Computed values

DFT-r2SCAN run on amorphous phase of In-Ga-Zn-O with 4:1:1 cation stoichiometry, O atom (bonded to 2 In and 2 Zn; to 3 In without the defect; 3.58 Å from the defect) at interstitial H (charge +1; as a hydroxyl; nearest metals Zn at 2.2 Å, Zn at 2.3 Å, In at 2.7 Å, In at 2.7 Å and In at 2.8 Å) (remark: such values missed their lab check; a learned potential made the glass; includes a lasting rearrangement of the glass; the sign means little, as η is near 1) finished: ¹⁷O QCC (C_Q) = -3.34 MHz, EFG asymmetry parameter η = 0.96
HSE06 on r²SCAN geometries run on InGaZnO₄ (amorphous, low density, 4.75 g/cm³), O atom (bonded to 1 In and 2 Ga; 2.02 Å from the defect) at an O vacancy (charge +2; the missing O was bonded to 1 In and 2 Ga; nearest metals In at 2.0 Å, Ga at 2.7 Å, Ga at 3.0 Å, Ga at 3.2 Å and Ga at 3.7 Å) (remark: such values missed their lab check; a learned potential made the glass; includes a lasting rearrangement of the glass) finished: ¹⁷O QCC (C_Q) = 5.96 MHz
r²SCAN with semicore states run on amorphous In-Ga-Zn oxide (In:Ga:Zn = 2:1:2), O atom (bonded to 1 In, 1 Ga and 1 Zn at 1.81 to 2.15 Å), defect-free, quenched sample 3 (remark: such values missed their lab check; a learned potential made the glass) finished: ¹⁷O QCC (C_Q) = 5.13 MHz
LAK on r²SCAN geometries run on amorphous In-Zn mixed oxide with a molar In-to-Zn ratio of 1:1, O atom (bonded to 4 Zn; 3.34 Å from the defect) at an O vacancy (charge 0; the missing O was bonded to 1 In and 3 Zn; nearest metals In at 1.5 Å, Zn at 1.7 Å, Zn at 2.4 Å, Zn at 2.4 Å and In at 3.4 Å) (remark: such values missed their lab check; a learned potential made the glass) finished: ¹⁷O QCC (C_Q) = 2.49 MHz